Calculated properties

Formula  Symmetry  Theory  Result
PtRhZr4  I422, No. 97  r2SCAN meta-GGA  DOS at E_F with SOC 1.22 per eV per atom; atomization energy per atom with SOC 6.17 eV/atom
Sn4PtRh  P4/mmm, No. 123  r2SCAN meta-GGA  DOS at E_F with SOC 0.27 per eV per atom
IrNb2Se6  C2/m, No. 12  r²SCAN+rVV10  DOS at E_F with SOC 0.19 per eV per atom
PbTl2Ca7N2  Cmmm, No. 65  r2SCAN meta-GGA  DOS at E_F with SOC 0.38 per eV per atom
Zn6PtPd5  Immm, No. 71  r2SCAN meta-GGA  DOS at E_F with SOC 0.31 per eV per atom
SnRhTi  P63/mmc, No. 194  r2SCAN meta-GGA  DOS at E_F with SOC 0.49 per eV per atom
GaAuSc  P-6m2, No. 187  r2SCAN meta-GGA  DOS at E_F with SOC 0.30 per eV per atom
Al3Pd2Ac  P6/mmm, No. 191  r2SCAN meta-GGA  DOS at E_F with SOC 0.41 per eV per atom
Au2Pd6V  P-62m, No. 189  r2SCAN meta-GGA  DOS at E_F with SOC 0.48 per eV per atom
In3Pd12Ta  P4/mmm, No. 123  r2SCAN meta-GGA  DOS at E_F with SOC 0.34 per eV per atom
Pd3Ta4Te16  C2/m, No. 12  r²SCAN+rVV10  DOS at E_F with SOC 0.39 per eV per atom
HgTl2CsBr6  Cm, No. 8  r²SCAN+rVV10  DOS at E_F with SOC 0.17 per eV per atom
ZnNi7Sb2  I4/mmm, No. 139  r2SCAN meta-GGA  DOS at E_F with SOC 0.71 per eV per atom
Sr2Pt3InAl4  P-4m2  r2SCAN meta-GGA  DOS at E_F with SOC 0.48 per eV per atom
Bi2In2Sc5  Cmce, No. 64  r²SCAN+rVV10  DOS at E_F with SOC 0.53 per eV per atom
BiPd6Ca2Sb  C2/m, No. 12  r2SCAN meta-GGA  DOS at E_F with SOC 0.28 per eV per atom
Sn2AgLi2  I41/amd, No. 141  r2SCAN meta-GGA  DOS at E_F with SOC 0.22 per eV per atom
Pt3Rh2Fe3  Immm, No. 71  r2SCAN meta-GGA  DOS at E_F with SOC 0.67 per eV per atom; atomization energy per atom with SOC 5.20 eV/atom
IrWNb14  Cmmm, No. 65  r2SCAN meta-GGA  DOS at E_F with SOC 0.96 per eV per atom; atomization energy per atom with SOC 6.55 eV/atom
ZnPtSr2N  P21/m, No. 11  r2SCAN meta-GGA  DOS at E_F with SOC 0.39 per eV per atom
Ni7CrAs2Te2  I4/mmm, No. 139  r2SCAN meta-GGA  DOS at E_F with SOC 0.90 per eV per atom
GaIr6Ru  P4/mmm, No. 123  r2SCAN meta-GGA  DOS at E_F with SOC 0.58 per eV per atom
AlAuZr2  Pmmm, No. 47  r2SCAN meta-GGA  DOS at E_F with SOC 0.68 per eV per atom
SnSc4SbTe2  P2/m, No. 10  r²SCAN+rVV10  DOS at E_F with SOC 0.30 per eV per atom